Calculated properties

compound, symmetry, functional, calculated energy gap [eV]
Be2SnGeAs4, I-4, HSE06, 1.30
BaIn4Te7, Pmn2_1, HSE06, 1.92